1. RuIr8 in I4/mmm, (110) surface, 22.9 Å film: r2SCAN workfunction 5.6 eV
2. V2Mo13(100) surface in P-1, thickness t = 10.2 Å: r2SCAN E_surf 3.4 J/m2
3. MgAgCl3(11-20) surface in R-3, thickness t = 13.0 Å: HSE06 ionisation energy 7.9 eV
4. CaSc2In3 in P4/mmm: PBEsol lowest zone-center optical phonon frequency (negative if imaginary) 73.73 1/cm
5. BaCaAu2As2(11-20) surface in P-3m1, thickness t = 6.7 Å: HSEsol+SOC calculated minimum vertical band gap 0.191 eV
6. Sc2ZnAl in P4/mmm: PBEsol cell volume per atom 18 Å³/atom
7. FeIrPt6 in I4/mmm, (100) surface, 3.9 Å film: r2SCAN density of states within about 0.2 eV of the Fermi energy 1.290 states/eV per atom, spin polarization P close to the Fermi level -2.22 %
8. MgIrPtZn in F-43m, neutral nitrogen interstitial, 32 atoms per supercell: r2SCAN largest host-atom relaxation distance 0.333 angstrom